Q: What does PBEsol give for a nanosheet of SnI₂O₆F₂?
A: The ionization potential (IP) is 7.34 eV.

Task: estimate the PBEsol result for a (110)-oriented film of SrCaSn (thickness ≈ 11 Å, Mg substituted for the outermost Ca).
Answer: ionization potential (IP) 3.41 eV

Task: estimate the r²SCAN result for the (112̄0) facet of LiLuSTe (P3m1, trigonal) (6.1 Å slab).
Answer: ionization potential (IP) 5.20 eV

Task: estimate the HSE06 result for the (100) facet of Ba₄SbI₅ (C2/m, monoclinic) (10.1 Å slab).
Answer: ionization potential (IP) 4.48 eV

Q: What does r2SCAN+D3(BJ) give for the (100) facet of ordered Cd₀.₈Hg₀.₂O (C2/m, monoclinic) (4.8 Å slab)?
A: The ionization potential (IP) is 4.67 eV.

Q: What does rVV10 give for a sheet of Tl2ZrBr6 (R-3) (1 layer)?
A: The ionization potential (IP) is 6.75 eV.

Q: What does r2SCAN+rVV10 give for a nanosheet of AlB₂N₃ (P6₃/mcm, hexagonal) (5-layer stack)?
A: The ionization potential (IP) is 5.53 eV.

Task: estimate the r²SCAN result for the (110) surface of Cu2CdSiS2Te2 (Fmm2) (14.4 Å film).
Answer: ionization potential (IP) 5.18 eV